First-principles data

reaction Ni(tmeda)Cl2* → Ni(tmeda)Cl* + Cl* on Ni/Si-terminated NiSi(111) precovered with 3.9 I per nm², 1.54 nm² cell, tmeda: tetramethylethylenediamine / harmonic transition-state theory on optB88-vdW//rev-vdW-DF2 (remark: the same calculation in rev-vdW-DF2 missed its lab check on clean surfaces' barriers; any barrier to entering the layer is left out; may be too fast, as any rise to the separated fragments isn't counted) / log10(reaction probability per collision from the gas) at 300 °C, site blocking by the layer ignored: 0.0
diamond cubic Si (space group Fd-3m), Au on Si's site next to interstitial vanadium (V, which isn't a vacancy), net spin 2 μB at charge 0 and 3 μB at charge -1 / HSE06 hybrid DFT (remark: other motions may carry the capture; such barriers missed their lab check, and real ones can be far lower) / ΔE$_{b}$ for h⁺ capture (Marcus), initial charge state -1: 0.92 eV